Calculated properties

CdHgZnTe3 (P3m1), +0.8% [11-20] uniaxial strain | PBE (remark: doubtful: the gap is so narrow that the bands may be crossed or inverted) | calculated smallest direct gap: 0.040 eV